## PtSnZr in F-43m
r2SCAN meta-GGA results
volume: 22 Å³/atom

## BNaO<sub>7</sub>P<sub>2</sub> in P2<sub>1</sub>/c
r²SCAN+rVV10 results
remark: without LO-TO splitting
ω<sub>max</sub>(Γ): 1333 1/cm

## Nb6GaPb in Pm-3
r2SCAN meta-GGA results
remark: the magnetic order is undecided
net spin moment: 0.2 μB per atom

## Re<sub>4</sub>SiV<sub>3</sub> in Im-3m
r2SCAN meta-GGA results
net spin moment: 0.0 μB per atom